We ran DFT-r2SCAN on Ca2AlSi2 (P4/mbm) and found that its interband ε_2 averaged over 800–2500 nm is 19.
When rhombohedral Pt₃Ag (R-3m, no. 166) is calculated with DFT-r2SCAN, the interband ε_2 averaged over 800–2500 nm is 51.